First-principles data

crystal  symmetry  functional  result
tetragonal Sc5AuGa2  I4/mcm  DFT (r2SCAN)  bare plasma frequency ω_pl 1.69 eV; rms Fermi velocity ⟨v_F²⟩^(1/2) 1.62 ×10⁵ m/s; ρ_0λ product 30.8 ×10⁻¹⁶ Ω m²; ω_p,min 1.21 eV; plasma frequency along the direction where it is highest 1.89 eV; resistivity–mean free path product along the best axis 25.8 ×10⁻¹⁶ Ω m²
orthorhombic FrSmZnSe3  Cmcm  r²SCAN+rVV10 shifted to the HSE06 gap  RI at 589 nm (along a) 2.50; n (E ∥ b, λ = 589 nm) 2.36; index of refraction along c at a wavelength of 589 nm 2.50
monoclinic Cs2Pd(CO3)2  C2/m  DFT (r2SCAN)  first-neighbor distance r(C–O) 1.25 Å; first-neighbor distance r(Pd–O) 2.03 Å; first-neighbor distance r(Cs–O) 3.01 Å
monoclinic Tl3Cu2CrF9  C2/m  r²SCAN+U  volume per atom 14.6 Å³ per atom
Rb4NaCe3O8  R-3m  r²SCAN+U  occupation n_4p per Rb atom 5.9; Rb 4p-band center vs. E_F (occupied states) -12.44 eV; occupation n_5d per Ce atom 1.4; Ce 5d-band center vs. E_F (occupied states) -4.06 eV; occupation n_4f per Ce atom 0.9; Ce 4f-band center vs. E_F (occupied states) -2.00 eV
CsMgFe2Cl8  P-1  r²SCAN+U+rVV10  magnetic moment 0.00 μB/atom
monoclinic CaAl2F8  C2/c  DFT (r2SCAN)  elastic modulus c11 141 GPa; elastic modulus c12 56.3 GPa; elastic modulus c13 39.7 GPa; elastic modulus c22 99.1 GPa; elastic modulus c23 37.8 GPa; elastic modulus c33 70.3 GPa
TiTa2W8  C2/m  DFT (r2SCAN)  bare plasma frequency ω_pl 5.86 eV; rms Fermi velocity ⟨v_F²⟩^(1/2) 6.67 ×10⁵ m/s; ρ_0λ product 10.2 ×10⁻¹⁶ Ω m²; ω_p,min 5.29 eV; plasma frequency along the direction where it is highest 6.41 eV; resistivity–mean free path product along the best axis 8.55 ×10⁻¹⁶ Ω m²
orthorhombic CaNiC2  Amm2  DFT (r2SCAN)  interband imaginary permittivity ε″ at 0.5 eV 0.79; interband imaginary permittivity ε″ at 0.75 eV 0.86; interband imaginary permittivity ε″ at 1 eV 1.4; interband imaginary permittivity ε″ at 1.25 eV 3.6; interband imaginary permittivity ε″ at 1.5 eV 11; interband imaginary permittivity ε″ at 2 eV 13
hexagonal CaLa2Ni6  P6/mmm  DFT (r2SCAN)  zz component of the Ca electric-field-gradient tensor in its principal axis system -1.86 ×10²¹ V/m²; EFG asymmetry parameter η at the Ca site 0.00; magnitude of the Ca quadrupole coupling constant 1.83 MHz; highest NQR transition frequency for Ca 0.393 MHz; zz component of the La electric-field-gradient tensor in its principal axis system -10.2 ×10²¹ V/m²; EFG asymmetry parameter η at the La site 0.00
monoclinic Cs2Ce2SnSe6  C2/m  r²SCAN+rVV10  occupation n_5p per Cs atom 6.0; centre of gravity of the occupied Cs 5p states with respect to the top of the valence band -8.57 eV; occupation n_5d per Ce atom 2.1; occupation n_4f per Ce atom 1.0; centre of gravity of the occupied Ce 4f states with respect to the top of the valence band -1.11 eV; occupation n_5s per Sn atom 1.9
orthorhombic Fe3Pd3Pt2  Pmmm  DFT (r2SCAN)  ρλ product along the least favorable axis 14.5 ×10⁻¹⁶ Ω m²; current spin polarisation P 61 %
trigonal SrMgZn2Ge2  P-3m1  DFT (r2SCAN)  interband imaginary permittivity ε″ at 3 eV 22; interband imaginary permittivity ε″ at 5 eV 5.7
C21H15N3O  P-1  r²SCAN + SOC  band gap E_g including spin-orbit coupling (r2SCAN) 2.34 eV
cubic Sc3Ni6Zn2  Im-3m  DFT (r2SCAN)  mean Bader charge on scandium atoms 1.38 e; mean Bader charge on nickel atoms -0.58 e; mean Bader charge on zinc atoms -0.35 e
orthorhombic RbBeMnS3  Cmcm  r²SCAN shifted to the HSE06 gap  long-wavelength index of refraction 2.37; high-frequency dielectric constant ε_∞ 5.63; n(589 nm) 2.75; long-wavelength birefringence 0.362; birefringence at a wavelength of 589 nm 0.901; direct absorption edge (α = 1 μm⁻¹) 2.19 eV